Calculated properties

With GGA-PBEsol, we obtain for the (010) facet of TaVO<sub>5</sub> (P2<sub>1</sub>/m, #11) (7.4 Å thick film) a surface energy per unit area of 0.57 J/m2.
Calculations on the (100) facet of HfNiGeSi (Pmn2<sub>1</sub>, #31) (3.9 Å thick film) with MACE-MPA-0 (machine-learned potential) yield a surface energy per unit area of 1.26 J/m2.
Calculations on the (11-20) facet of ordered Ga<sub>0.5</sub>Al<sub>0.5</sub>As<sub>0.5</sub>Sb<sub>0.5</sub> (P3m1, #156) (8.4 Å thick film) with PET-OMat-S (machine-learned potential) yield a surface energy per unit area of 0.45 J/m2.
Calculations on the (11-20) facet of ordered Ga<sub>0.5</sub>In<sub>0.5</sub>N (R-3m, #166) (4.8 Å thick film) with GGA-PBE yield a surface energy per unit area of 1.53 J/m2.
With r²SCAN, we obtain for the (110) facet of CsCl-type TiRu (8.6 Å thick film) a surface energy per unit area of 2.80 J/m2.
With Vashishta (force field), we obtain for the (11-20) surface of wurtzite InP (P63mc) (14.7 Å film) a surface energy per unit area of 0.52 J/m2. Experiment gives InP (F-43m) a surface energy of 0.86 J/m² ((110) face, fracture surface energy).
With PET-OMAD-S (machine-learned potential), we obtain for the (101) facet of RuNiSi<sub>4</sub> (P4/mmm, #123) (12.7 Å thick film) (remark: doubtful: the cells may differ in a second way, such as a distortion that only some of them made, so their differences needn't come from the stated change) a surface energy per unit area of 1.16 J/m2.
With r²SCAN, we obtain for the (001) facet of PtSn<sub>4</sub> (Ccce, #68) (9.8 Å thick film) (remark: doubtful: it includes the strain energy of another functional's geometry) a surface energy per unit area of 0.65 J/m2.
With PET-MAD-S 1.6 (machine-learned potential), we obtain for the (11-20) facet of ThCd<sub>2</sub> (P6/mmm, #191) (15.1 Å thick film) a surface energy per unit area of 1.15 J/m2.
With PBE+D3(BJ), we obtain for the (100) facet of MgHg<sub>2</sub>Te<sub>3</sub> (I-4m2, #119) (9.2 Å thick film) (remark: doubtful: it includes the strain energy of another functional's geometry) a surface energy per unit area of 0.32 J/m2.
With WC, we obtain for the (110) surface of AuAgZn2 (Fm-3m) (8.8 Å film) (remark: doubtful: it includes the strain energy of another functional's geometry) a surface energy per unit area of 0.96 J/m2.
With LDA, we obtain for the (10-10) surface of wurtzite AlN (P63mc) (5.4 Å film) a surface energy per unit area of 2.34 J/m2.
With r²SCAN, we obtain for the (100) facet of YCuAs<sub>2</sub> (P4/nmm, #129) (7.7 Å thick film) (remark: doubtful: it includes the strain energy of another functional's geometry) a surface energy per unit area of 1.17 J/m2.
With GGA-PBE, we obtain for the (100) facet of CoNiCu (I4mm, #107) (6.2 Å thick film) (remark: doubtful: it includes the strain energy of another functional's geometry) a surface energy per unit area of 2.08 J/m2.
With r²SCAN, we obtain for the (11-20) facet of Y<sub>2</sub>Sc<sub>2</sub>Si<sub>3</sub> (P-6m2, #187) (9.4 Å thick film) (remark: doubtful: it includes the strain energy of another functional's geometry) a surface energy per unit area of 1.09 J/m2.
With GGA-PBE, we obtain for the (010) facet of CrVP<sub>2</sub> (Imm2, #44) (7.9 Å thick film) (remark: doubtful) a surface energy per unit area of 2.56 J/m2.
With GGA-PBEsol, we obtain for the (101) facet of θ-Al<sub>2</sub>Cu (5.6 Å thick film) a surface energy per unit area of 1.30 J/m2.
With GGA-PBEsol, we obtain for the (10-10) surface of BaCa2F6 (P-3m1) (10.5 Å film) a surface energy per unit area of 0.52 J/m2.
Calculations on the (111) facet of Rh (8.8 Å thick film) with PET-MAD-S 1.6 (machine-learned potential) yield a surface energy per unit area of 2.26 J/m2.
Calculations on the (010) facet of HfO<sub>2</sub> (P2<sub>1</sub>2<sub>1</sub>2, #18) (10.3 Å thick film) with GGA-PBEsol yield a surface energy per unit area of 2.95 J/m2.
Calculations on the (11-20) facet of ordered In<sub>0.2</sub>Ga<sub>0.4</sub>Al<sub>0.4</sub>As (R3m, #160) (6.1 Å thick film) with LDA (remark: doubtful: it includes the strain energy of another functional's geometry) yield a surface energy per unit area of 0.82 J/m2.
Calculations on the (100) facet of Ni<sub>2</sub>GaAs (Pmn2<sub>1</sub>, #31) (6.9 Å thick film) with MACE-MPA-0 (machine-learned potential) yield a surface energy per unit area of 1.15 J/m2.
Calculations on the (110) facet of SnS<sub>2</sub> (I-42d, #122) (10.2 Å thick film) with GGA-PBEsol yield a surface energy per unit area of 0.59 J/m2.
With PBE+D3, we obtain for the (010) facet of Ag<sub>2</sub>O<sub>3</sub> (Fdd2, #43) (6.5 Å thick film) (remark: doubtful: it includes the strain energy of another functional's geometry) a surface energy per unit area of 1.29 J/m2.
With SevenNet-0+D3(BJ) (machine-learned potential), we obtain for the (11-20) facet of Ga<sub>2</sub>AlSb<sub>3</sub> (P3m1, #156) (6.5 Å thick film) a surface energy per unit area of 0.60 J/m2.
Calculations on the (11-20) facet of α-Ti (P6<sub>3</sub>/mmc, #194) (4.4 Å thick film) with PET-OMat-S (machine-learned potential) yield a surface energy per unit area of 1.75 J/m2. When Ti (P63/mmc) is measured, the mean surface energy is 1.7 J/m².
With PBE+D3(BJ), we obtain for the (001) surface of Cu2Sb (P4/nmm) (18.4 Å film) (remark: doubtful: it includes the strain energy of another functional's geometry) a surface energy per unit area of 1.14 J/m2.
Calculations on the (11-20) facet of HfZr<sub>2</sub>NbN<sub>4</sub> (P-6m2, #187) (7.7 Å thick film) with GGA-PBE (remark: doubtful: it includes the strain energy of another functional's geometry) yield a surface energy per unit area of 2.55 J/m2.
Calculations on the (001) facet of CoWP (Pnma, #62) (10.0 Å thick film) with PET-OMat-S (machine-learned potential) yield a surface energy per unit area of 2.32 J/m2.
With PET-OMat-S (machine-learned potential), we obtain for the (11-20) facet of CrMoCN (P-6m2, #187) (6.9 Å thick film) a surface energy per unit area of 2.60 J/m2.
With GGA-PBE, we obtain for the (11-20) surface of Pb4SnSe3Te2 (R3m) (6.7 Å film) a surface energy per unit area of 0.35 J/m2.
Calculations on the (100) facet of WMo<sub>2</sub> (Fmmm, #69) (7.8 Å thick film) with WC (remark: doubtful: it includes the strain energy of another functional's geometry) yield a surface energy per unit area of 3.97 J/m2.